According to harmonic transition-state theory on rev-vdW-DF2, the decomposition of surface-bound CHNH<sub>2</sub> to surface-bound CNH<sub>2</sub> and hydrogen adatom on Rh(111) (remark: this method missed its lab check on barriers) has a log10 k<sub>f</sub>(200 °C) in s⁻¹ of 10.5, a log10 k<sub>f</sub>(300 °C) in s⁻¹ of 11.1, a log10 k<sub>f</sub>(400 °C) in s⁻¹ of 11.6 and a 300 °C reverse rate constant per site at unit coverages, log10(k/s⁻¹) of 4.2.
At the harmonic transition-state theory on rev-vdW-DF2 level, the reaction Al(CH3CH(CH2)CH3)I* → AlI* + CH3CH(CH2)CH3* on Al-terminated θ-CuAl2(001) (remark: this method missed its lab check on barriers) shows a log10 k<sub>f</sub>(200 °C) in s⁻¹ of 6.1, a log10 k<sub>f</sub>(300 °C) in s⁻¹ of 7.2, a log10 k<sub>f</sub>(400 °C) in s⁻¹ of 8.0 and a 300 °C reverse rate constant per site at unit coverages, log10(k/s⁻¹) of 8.8.
At the harmonic transition-state theory on optB88-vdW//rev-vdW-DF2 level, the decomposition of surface-bound AlHF to surface-bound AlH and fluorine adatom on W(110) (remark: the same calculation in rev-vdW-DF2 missed its lab check on barriers) shows a log10 k<sub>f</sub>(200 °C) in s⁻¹ of -0.1, a log10 k<sub>f</sub>(300 °C) in s⁻¹ of 2.0, a log10 k<sub>f</sub>(400 °C) in s⁻¹ of 3.6 and a 300 °C reverse rate constant per site at unit coverages, log10(k/s⁻¹) of 10.7.
At the harmonic transition-state theory on rev-vdW-DF2 level, the reaction AlI* + H* → Al* + HI* on Al/Ir-terminated IrAl(110) (remark: this method missed its lab check on barriers; probably too high; only an estimate, as no saddle converged) shows a 200 °C forward rate constant per site at unit coverages, log10(k/s⁻¹) of -12.7, a 300 °C forward rate constant per site at unit coverages, log10(k/s⁻¹) of -8.1, a 400 °C forward rate constant per site at unit coverages, log10(k/s⁻¹) of -4.8 and a 300 °C reverse rate constant per site at unit coverages, log10(k/s⁻¹) of 9.6.